Q: What does r2SCAN with HSE06 band edges give for nickel substituting for scandium (NiSc) in trigonal ScAgSe<sub>2</sub> (P-3m1) (growth conditions giving the lowest defect formation energy)?
A: The ΔH<sub>f</sub> (E<sub>F</sub> = E<sub>VBM</sub> + E<sub>g</sub>/2) is 0.46 eV.

Q: What does r2SCAN+rVV10 with HSE06 band edges give for interstitial H in InAsSe3 (C2/m) (in the growth that favours it most)?
A: The ΔH<sub>f</sub> (E<sub>F</sub> = E<sub>VBM</sub> + E<sub>g</sub>/2) is 0.90 eV.